1. TaMnCa<sub>2</sub>O<sub>6</sub> (P2<sub>1</sub>/m, no. 11): r2SCAN meta-GGA ρ 5.82 g/cm3, E<sub>hull</sub> (compound itself excluded from the hull) 15 meV per atom, cohesive energy (E<sub>coh</sub>) 6.27 eV atom⁻¹ [experiment: CaMn0.5Ta0.5O3 (alloy, orthorhombic perovskite, Pnma): density = 5.811 g/cm³ (X-ray density)]
2. NaAuGa3 (I4mm): r2SCAN+rVV10 ρ 7.35 g/cm3, cohesive energy (E<sub>coh</sub>) 3.04 eV atom⁻¹, DOS at E<sub>F</sub> 0.36 per eV per atom
3. Sr<sub>2</sub>VO<sub>9</sub>P<sub>2</sub> (Cc, no. 9): r2SCAN meta-GGA ρ 4.26 g/cm3, E<sub>hull</sub> (compound itself excluded from the hull) -15 meV per atom, cohesive energy (E<sub>coh</sub>) 5.86 eV atom⁻¹
4. Ga<sub>5</sub>In<sub>3</sub>O<sub>12</sub> (Ia-3d, no. 230): r2SCAN meta-GGA ρ 6.62 g/cm3, E<sub>hull</sub> (compound itself excluded from the hull) 44 meV per atom, cohesive energy (E<sub>coh</sub>) 4.73 eV atom⁻¹
5. Zn<sub>2</sub>SiSe<sub>4</sub> (I-4, no. 82): r2SCAN meta-GGA ρ 4.84 g/cm3, E<sub>hull</sub> (compound itself excluded from the hull) 23 meV per atom, cohesive energy (E<sub>coh</sub>) 3.22 eV atom⁻¹
6. sulvanite-type copper vanadium selenide: r2SCAN+rVV10 ρ 5.47 g/cm3, E<sub>hull</sub> (compound itself excluded from the hull) -100 meV per atom, cohesive energy (E<sub>coh</sub>) 4.07 eV atom⁻¹
7. Cu<sub>7</sub>Ge (Fm-3m, no. 225): DFT-LDA ρ 9.50 g/cm3, E<sub>hull</sub> (compound itself excluded from the hull) 3 meV per atom, DOS at E<sub>F</sub> 0.25 per eV per atom
8. PtMg (P2<sub>1</sub>3, no. 198): r2SCAN meta-GGA ρ 11.36 g/cm3, cohesive energy (E<sub>coh</sub>) 4.45 eV atom⁻¹, DOS at E<sub>F</sub> 0.383 per eV per atom
9. ZnCu<sub>2</sub>GeTe<sub>3</sub>S (Cm, no. 8): r2SCAN meta-GGA ρ 5.69 g/cm3, E<sub>hull</sub> (compound itself excluded from the hull) 60 meV per atom, cohesive energy (E<sub>coh</sub>) 3.15 eV atom⁻¹
10. Ba2Lu2O5 (Ima2): r2SCAN meta-GGA ρ 7.31 g/cm3, E<sub>hull</sub> (compound itself excluded from the hull) 36 meV per atom, cohesive energy (E<sub>coh</sub>) 6.36 eV atom⁻¹
11. Sn<sub>7</sub>RhAg<sub>16</sub>Te<sub>8</sub>S<sub>16</sub> (P1, no. 1): r2SCAN+rVV10 ρ 5.61 g/cm3, E<sub>hull</sub> (compound itself excluded from the hull) 104 meV per atom, cohesive energy (E<sub>coh</sub>) 3.34 eV atom⁻¹, DOS at E<sub>F</sub> 0.00 per eV per atom
12. Al<sub>4</sub>Cu<sub>3</sub>Co (P4/mmm, no. 123): r2SCAN meta-GGA ρ 5.93 g/cm3, E<sub>hull</sub> (compound itself excluded from the hull) 21 meV per atom, cohesive energy (E<sub>coh</sub>) 4.15 eV atom⁻¹, DOS at E<sub>F</sub> 0.16 per eV per atom
13. AgK<sub>3</sub>F<sub>6</sub> (P2<sub>1</sub>/c, no. 14): r2SCAN meta-GGA ρ 3.23 g/cm3, E<sub>hull</sub> (compound itself excluded from the hull) -13 meV per atom, cohesive energy (E<sub>coh</sub>) 3.41 eV atom⁻¹
14. HgMgTe<sub>2</sub> (I-42d, no. 122): r2SCAN meta-GGA ρ 5.76 g/cm3, E<sub>hull</sub> (compound itself excluded from the hull) 14 meV per atom, cohesive energy (E<sub>coh</sub>) 2.29 eV atom⁻¹
15. β-Ga2Se3 (Cc): rev-vdW-DF2 ρ 4.98 g/cm3, E<sub>hull</sub> (compound itself excluded from the hull) -22 meV per atom
16. BeZn<sub>3</sub>Se<sub>4</sub> (P-43m, no. 215): r2SCAN+rVV10 ρ 5.15 g/cm3, E<sub>hull</sub> (compound itself excluded from the hull) 16 meV per atom, cohesive energy (E<sub>coh</sub>) 3.31 eV atom⁻¹
17. RbSnIO6 (P6322): r2SCAN meta-GGA ρ 4.60 g/cm3, E<sub>hull</sub> (compound itself excluded from the hull) 38 meV per atom, cohesive energy (E<sub>coh</sub>) 3.63 eV atom⁻¹
18. RhAu<sub>3</sub>Sr<sub>2</sub>Ba<sub>8</sub>O<sub>16</sub> (Pmm2, no. 25): r2SCAN meta-GGA ρ 7.21 g/cm3, E<sub>hull</sub> (compound itself excluded from the hull) 72 meV per atom, cohesive energy (E<sub>coh</sub>) 4.81 eV atom⁻¹
19. SnAu<sub>3</sub>Cs<sub>2</sub> (Pmma, no. 51): r2SCAN meta-GGA ρ 8.60 g/cm3, E<sub>hull</sub> (compound itself excluded from the hull) 51 meV per atom, cohesive energy (E<sub>coh</sub>) 2.85 eV atom⁻¹, DOS at E<sub>F</sub> 0.33 per eV per atom
20. GaZn<sub>2</sub>CuSe<sub>4</sub> (I-4, no. 82): r2SCAN+rVV10 ρ 5.48 g/cm3, cohesive energy (E<sub>coh</sub>) 3.36 eV atom⁻¹
21. ZnTiNb2O8 (P2): r2SCAN+rVV10 ρ 5.41 g/cm3, E<sub>hull</sub> (compound itself excluded from the hull) 13 meV per atom, cohesive energy (E<sub>coh</sub>) 6.41 eV atom⁻¹
22. Hf<sub>2</sub>CeN<sub>4</sub> (Cmcm, no. 63): r2SCAN+rVV10 ρ 10.27 g/cm3, E<sub>hull</sub> (compound itself excluded from the hull) 2 meV per atom, cohesive energy (E<sub>coh</sub>) 7.17 eV atom⁻¹, DOS at E<sub>F</sub> 0.02 per eV per atom
23. Al<sub>2</sub>ZnHf (P4/mmm, no. 123): r2SCAN meta-GGA ρ 7.56 g/cm3, E<sub>hull</sub> (compound itself excluded from the hull) -11 meV per atom, cohesive energy (E<sub>coh</sub>) 4.18 eV atom⁻¹, DOS at E<sub>F</sub> 0.24 per eV per atom
24. skutterudite Ir<sub>2</sub>Sn<sub>3</sub>S<sub>3</sub> (R-3, no. 148): r2SCAN meta-GGA ρ 8.28 g/cm3, E<sub>hull</sub> (compound itself excluded from the hull) -48 meV per atom, cohesive energy (E<sub>coh</sub>) 4.67 eV atom⁻¹ [experiment: IrSn1.5S1.5 (alloy, skutterudite-type): density = 8.42 g/cm³ (298 K, X-ray diffraction)]
25. Ir<sub>2</sub>Pr<sub>2</sub>Li (Immm, no. 71): DFT (PBEsol) ρ 10.66 g/cm3, E<sub>hull</sub> (compound itself excluded from the hull) 8 meV per atom, DOS at E<sub>F</sub> 0.54 per eV per atom
26. Al<sub>8</sub>Ga<sub>7</sub>Ag<sub>16</sub>AsS<sub>32</sub> (I-4, no. 82): r2SCANh ρ 4.25 g/cm3, E<sub>hull</sub> (compound itself excluded from the hull) 22 meV per atom
27. In<sub>2</sub>Li<sub>3</sub> (R-3m, no. 166): r2SCAN meta-GGA ρ 4.39 g/cm3, E<sub>hull</sub> (compound itself excluded from the hull) -7 meV per atom, cohesive energy (E<sub>coh</sub>) 2.28 eV atom⁻¹, DOS at E<sub>F</sub> 0.20 per eV per atom
28. Zr<sub>3</sub>WP<sub>8</sub>O<sub>28</sub> (P1, no. 1): r2SCAN meta-GGA ρ 3.26 g/cm3, E<sub>hull</sub> (compound itself excluded from the hull) 30 meV per atom, cohesive energy (E<sub>coh</sub>) 5.96 eV atom⁻¹
29. La2InO2 (Cmcm), no spin: r2SCAN meta-GGA ρ 5.72 g/cm3, cohesive energy (E<sub>coh</sub>) 5.81 eV atom⁻¹, DOS at E<sub>F</sub> 0.843 per eV per atom
30. Ba3Ti3O8 (Cmcm), no spin: r2SCAN meta-GGA ρ 5.67 g/cm3, cohesive energy (E<sub>coh</sub>) 6.30 eV atom⁻¹, DOS at E<sub>F</sub> 0.639 per eV per atom
31. BiZr2O2 (I4/mmm): r2SCAN meta-GGA ρ 8.63 g/cm3, E<sub>hull</sub> (compound itself excluded from the hull) 66 meV per atom, cohesive energy (E<sub>coh</sub>) 6.22 eV atom⁻¹, DOS at E<sub>F</sub> 0.30 per eV per atom
32. CoFe<sub>4</sub>SiB<sub>2</sub> (I4/mcm, no. 140): r2SCAN meta-GGA ρ 7.11 g/cm3, E<sub>hull</sub> (compound itself excluded from the hull) 82 meV per atom, cohesive energy (E<sub>coh</sub>) 5.28 eV atom⁻¹, DOS at E<sub>F</sub> 0.73 per eV per atom